r2SCAN+rVV10 predicts that K2[B(OH)3](C2O4) (space group Pnma) has an elastic constant (C44) of 2.2 GPa, an elastic constant (C55) of 32.1 GPa and an elastic constant (C66) of 1.0 GPa.